formula, space group, case, method, vacuum work function [eV], measured
WRuB4, Pmma, (013) surface, r2SCAN, 4.7, -
fluorite-type copper dialuminide, Fm-3m, (331) surface, r2SCAN, 4.4, -
Os2TiAl, P4/mmm, (103) surface, r2SCAN, 4.6, -
Os4AlSi3, P4/mmm, (110) surface, r2SCAN, 5.1, -
MnRhSn, P6_3/mmc, (10-11) surface, r2SCAN, 4.3, -
δ′-niobium nitride, -, (20-21) surface, r2SCAN, 3.7, NbN (phase not stated): work function 3.92 eV
Zr6Os2Ir, I4/mmm, (109) surface, r2SCAN, 4.2, -
W2ReC3, P-62c, (10-10) surface, PBEsol, 4.9, -